Q: What does PET-OMAD-S (machine-learned potential) give for a neutral N vacancy in HfTaN2 (P-6m2) (36-atom cell, from the pure elements)?
A: The defect formation energy is 2.74 eV.

Q: What does MACE-MPA-0+D3(BJ) (machine-learned potential) give for the V_S⁰ defect (site 5 of 6) in ordered Cd₀.₅Hg₀.₅S (#156) (36-atom supercell, elemental reference states)?
A: The defect formation energy is 2.21 eV.

Task: estimate the r2SCAN result for the V_Zr⁰ defect in γ-CuTi-type ZrAg (in the zirconium-rich limit, using a cell of 32 atoms).
Answer: defect formation energy 2.85 eV

Q: What does optB86b-vdW give for the Hᵢ⁰ defect in Al₇Mo (#200) (32-atom supercell, elemental reference states) (remark: doubtful: it includes the strain energy of another functional's geometry)?
A: The defect formation energy is 0.08 eV.

Task: estimate the PBEsol result for the V_Si⁰ defect (site 2 of 2) in TaTi₃Si₄ (#47) (32-atom supercell, elemental reference states).
Answer: defect formation energy 2.28 eV

Q: What does PBEsol give for the Ta_Ti⁰ defect in TiTaSi₂ (#187) (36-atom supercell, elemental reference states) (remark: doubtful)?
A: The defect formation energy is 0.36 eV.

Task: estimate the PET-MAD-S 1.6+D3(BJ) (machine-learned potential) result for a neutral S vacancy (5-fold site) in a sheet of SrBiS2F (20-atom cell, from the pure elements).
Answer: defect formation energy 2.32 eV

Q: What does WC give for the Oᵢ⁰ defect in ZnSe (#119) (32-atom supercell at +1.2% equibiaxial strain parallel to (001), Se-rich growth conditions) (remark: doubtful: it includes the strain energy of another functional's geometry)?
A: The defect formation energy is 0.06 eV.

Q: What does r²SCAN+rVV10 give for the Ti_Ga⁰ defect in YTi₂Ga₄ (#139) (28-atom supercell, elemental reference states) (remark: doubtful: it includes the strain energy of another functional's geometry)?
A: The defect formation energy is 1.31 eV.

Task: estimate the PET-MAD-S 1.6 (machine-learned potential) result for the V_Al⁰ defect in Ag₃Cu₃AlSn (#6) (32-atom supercell, elemental reference states).
Answer: defect formation energy 1.61 eV

Q: What does PBEsol give for the Zn_In⁰ defect (site 1 of 2) in defect chalcopyrite ZnIn₂Se₄ (35-atom supercell, elemental reference states)?
A: The defect formation energy is 0.87 eV.

Q: What does PBE give for the V_Se⁰ defect in a sheet of NbSe₂ (in the niobium-rich limit, using a cell of 36 atoms) (remark: doubtful: it includes the strain energy of another functional's geometry)?
A: The defect formation energy is 0.14 eV.

Q: What does PBE give for the V_Li⁰ defect in Be₂Li (#227) (in the beryllium-rich limit, using a cell of 48 atoms)?
A: The defect formation energy is 2.24 eV.

Task: estimate the MACE-MPA-0 (machine-learned potential) result for the V_N⁰ defect (next to 3 In and 3 Sc) in YSc₂In₂N₅ (#8) (30-atom supercell, elemental reference states).
Answer: defect formation energy 1.93 eV

Q: What does WC give for the V_Si⁰ defect (next to 4 Si and 4 Zr) in C49 ZrSi₂ (in the silicon-rich limit, using a cell of 30 atoms) (remark: doubtful: it includes the strain energy of another functional's geometry)?
A: The defect formation energy is 1.98 eV.

Task: estimate the r²SCAN+D3(BJ) result for the V_Sc⁰ defect (site 2 of 2) in Sc₃Y₂N₅ (#139) (50-atom supercell, elemental reference states) (remark: doubtful: it includes the strain energy of another functional's geometry).
Answer: defect formation energy 9.70 eV

Task: estimate the PBE+D3(BJ) result for the V_Se⁰ defect (site 4 of 4) in ordered W₀.₂₅Mo₀.₇₅Se₂ (#25) (24-atom supercell, elemental reference states).
Answer: defect formation energy 3.21 eV

Task: estimate the LAK result for the Al_C⁰ defect in inverse perovskite Sc₃AlC (40-atom supercell, elemental reference states) (remark: doubtful: it includes the strain energy of another functional's geometry).
Answer: defect formation energy 7.18 eV

Task: estimate the PBEsol result for the V_Cd⁰ defect (next to 3 S and 1 Se) in ordered CdS₀.₅Se₀.₅ (#156) (36-atom supercell, elemental reference states).
Answer: defect formation energy 3.61 eV

Task: estimate the PBEsol result for a neutral Si-on-Nb antisite in NbSi3C4 (P3m1) (32-atom cell, from the pure elements).
Answer: defect formation energy -0.91 eV

Task: estimate the SevenNet-0 (machine-learned potential) result for a neutral As-on-In antisite in InGaPAs (R3m) (28-atom cell, from the pure elements).
Answer: defect formation energy 0.93 eV

Q: What does PBE+D3(BJ) give for the V_Se⁰ defect in NbWS₂Se₂ (#187) (24-atom supercell, elemental reference states)?
A: The defect formation energy is 2.39 eV.

Task: estimate the PBE result for the Hfᵢ⁰ defect in HfZrSSe₃ (#156) (+0.75% biaxial (0001) strain, 24-atom supercell, elemental reference states) (remark: doubtful: it includes the strain energy of another functional's geometry).
Answer: defect formation energy -1.19 eV

Q: What does r²SCAN+rVV10 give for the V_Mo⁰ defect (next to 6 Se) in MoSSe (#187) (24-atom supercell, elemental reference states) (remark: doubtful: it includes the strain energy of another functional's geometry)?
A: The defect formation energy is 5.37 eV.